Calculated properties

oxygen vacancy in TiN(001)/m-HfO2(010)/TiN(001) stack with 7.5 extra O atoms per nm², N = 9.4×10¹³ cm⁻², m-HfO2 site coordinated to 3 Hf, 9.2 Å from the electrode's outermost plane at interface 2 by r2SCAN (remark: one site in one model; not checked against measurements) → E_form (E_F = electrode Fermi level, μ referenced to molecular O2) 6.20 eV, scavenging energy to move this site's O into the electrode (negative if favourable), on an inner site of the electrode's N, which is pushed towards the interface or into it 5.50 eV, energy change on transferring O from this site to a pre-existing N vacancy in the gate metal (negative if favorable) 1.01 eV, segregation energy of this site's O to the nearer interface (negative = segregation favored) 3.89 eV
amorphous TiO2 surface bearing 4.1 OH groups per nm², MoCl5 adsorbed on a full inhibitor layer of (dimethylamino)trimethylsilane (bound by SiMe3(NMe2) + H* → SiC3H9* + C2H7N; 3.4 per nm²), less one molecule per cell,, A = 1.46 nm² per cell by r2SCAN+rVV10 (remark: one patch of a glass that a learned potential made) → shortest distance from the molecule's Cl to the surface's H 2.55 angstrom, shortest distance from the molecule's Mo to the surface's O 2.25 angstrom, h(Mo) of the precursor above the uppermost heavy atom of the unperturbed layer -1.3 angstrom, net molecular charge in the adsorbed state (Bader partitioning) -0.12 e
tetragonal CaCu2P2 in I4/mmm, r²SCAN geometry by r2SCAN → resistivity–mean free path product for transport along a, constant-λ approximation 32.5 ×10⁻¹⁶ Ω m², resistivity–mean free path product for transport along c, constant-λ approximation 25.6 ×10⁻¹⁶ Ω m², resistivity-mean free path product ρλ in the constant-λ approximation (from the orientationally averaged conductivity) 29.8 ×10⁻¹⁶ Ω m²
Ag3Sb in Pmmn, r2SCAN structure, axes a < c < b by r2SCAN → ⟨v_F⟩ 6.80 ×10⁵ m/s
orthorhombic NiSi in Pmmn, in the setting with a < b by r2SCAN (remark: not checked against measurements) → ballistic conductance per unit area across the (111) plane 0.543 ×10¹⁵ S/m², mean ballistic G/A, averaged over all planes 0.555 ×10¹⁵ S/m²
reaction Ta((CH3)3CN)(N(CH3)2)(NH2)* → Ta((CH3)3CN)(NH2)* + N(CH3)2* on N-terminated ε-TaN(10-11) by rev-vdW-DF2 (remark: this method puts whole depositions too far uphill) → reaction energy relative to isolated adsorbed species, without coadsorbate interactions -0.05 eV
bare (110)-oriented tungsten surface, surface W atom (bonded to H and 10 W, and to N of the adsorbate; 0.1 Å above the adsorbate-free surface's top heavy atom) beside the adsorbed product of the step aniline → NHPh* + H* (aniline dissociates at a bond to H), adsorbed at a surface density of 0.88 × 10¹⁴ per cm² by PBEsol ΔSCF on r2SCAN+rVV10 geometries (remark: its lab check passed, but had no case like this; the product may have lower forms) → W 4f7/2 XPS peak position on a Fermi-referenced binding-energy scale calibrated with one measured line 31.41 eV, W 4f7/2 core-level shift with respect to the substrate line 0.02 eV
the gas-phase reaction IrI → Ir + I by r2SCAN-D4//PBE0-D3(BJ) (remark: not checked against measurements; spin-orbit coupling is treated only roughly) → bond dissociation energy at 298 K (as an enthalpy) 266.0 kJ mol⁻¹
amorphous SiO2 surface bearing 4.1 OH groups per nm², reaction [C4H7O2]* + Ru(tmm)(CO)3 → [C4H7O2]Ru(tmm)(CO)2* + CO (Ru(tmm)(CO)3 = tricarbonyl(trimethylenemethane)ruthenium) at a full inhibitor layer of butanoic acid (bound by nPrCOOH + OH* → C4H7O2* + H2O; 3.4 per nm²), less one molecule per cell,, A = 1.45 nm² per cell by optB88-vdW//r2SCAN+rVV10 (remark: not checked against measurements; one patch of a glass that a learned potential made; the slab has a lower form) → adsorbed-product state energy with respect to the isolated reactants 0.43 eV
short-circuited metal-ferroelectric-metal capacitor of P4mm BaTiO3(001) with RuO2-terminated SrRuO3(001) as the metal, 25 cation planes thick, ending in BaO, cubic perovskite SrRuO3 strained to fit the film, abrupt single-domain model, planes counted from the interface that the polarization points away from by r2SCAN+rVV10 (remark: not checked against measurements) → average cation charge from Bader analysis in cation layer 25 1.56 e
amorphous In-Ga-O with In:Ga = 1:1, O atom (bonded to 1 In and 2 Ga; 3.39 Å from the defect) at an O vacancy holding two H (charge +2; as one H on metal and a hydroxyl; the missing O was bonded to 1 In and 2 Ga; nearest metals Ga at 1.6 Å, In at 2.1 Å, Ga at 2.7 Å, Ga at 3.0 Å and In at 3.2 Å) by LAK on r2SCAN geometries (remark: such values missed their lab check; a learned potential made the glass) → ¹⁷O quadrupole coupling C_Q (eQV_zz/h) 5.42 MHz
[Y(OH)(H2O)7]²⁺(aq), DD-8 geometry, singlet by B3LYP-D4/C-PCM with 12 explicit outer waters → mean yttrium–oxygen distance for coordinated OH⁻ 2.255 angstrom, mean Y–O(H2O) bond length 2.444 angstrom, mean number of H-bonds donated by the solute to the outer waters 12.5, average number of H-bonds accepted from outer-shell waters 4.5
reaction Ni(dmap)2(g) + Si2H6(g) → NiSi2(s) + 2 CH3N(CH3)CH2C(CH3)O(g) + 4 H2(g), dmap: 1-dimethylamino-2-propoxide by ωB97M(2) with measured sublimation enthalpies and rev-vdW-DF2's formation energy of the solid (remark: the same calculation in ωB97M-V missed its lab check) → 298 K reaction enthalpy 0.02 eV
metal-insulator-metal stack (monoclinic HfO2(001), Ti3AlC(001) electrodes), added O atom (bonded to 1 Al at 1.83 Å and 4 Ti at 2.03 to 2.06 Å; 4.1 Å into the electrode from the electrode's outer plane) at interstitial O (4.1 Å into the electrode from the electrode's outer plane) in a stack by r2SCAN (remark: one small model of the interface; the stack's own moments are left out) → ground-state net Bader charge on the oxygen atom -1.63 e
otherwise H-saturated Si(111), reaction SiCl4(g) → SiCl3* + Cl* (dissociative adsorption) at two neighbouring top atoms (bare Si and bare Si), A = 1.15 nm² per surface cell by rev-vdW-DF2//r2SCAN+rVV10 (remark: r2SCAN+rVV10 missed its lab check on barriers) → activation energy from the adsorbed state 0.26 eV, transition-state energy relative to the separated reactants -0.12 eV, reverse reaction barrier 2.57 eV, E_a,overall (largest energy increase from any state to a later one) 0.26 eV
slab model of the orthorhombic Pbcn ZrO2 (101) surface (free-standing, 7 cation layers), bare slab, Miller indices for a 5.0 × 5.6 × 5.2 Å cell by r2SCAN on r2SCAN+rVV10 geometries (remark: not checked against measurements; the Pbcn crystal isn't quite a minimum) → specific surface energy (mean of both faces) 1.52 J/m2, E − E(bulk monoclinic P21/c) 675.6 meV per cation, magnitude of the vacuum-level offset between the two faces 0.60 eV